DFT results

[DFT-HSE06] SrZrSbAsO8 (space group #8): mean distance from Sb to its 4 nearest neighbours = 1.861 Å
[DFT-HSE06] Li2Ba2BiSb (space group #74): mean distance from Sb to its 4 nearest neighbours = 2.936 Å
[DFT-HSE06] ordered SrSbO2Br0.5Cl0.5 (space group #6): mean distance from Sb to its 4 nearest neighbours = 2.111 Å
[DFT-HSE06] Ga4Al2PSb4As (space group #1): mean distance from Sb to its 4 nearest neighbours = 2.648 Å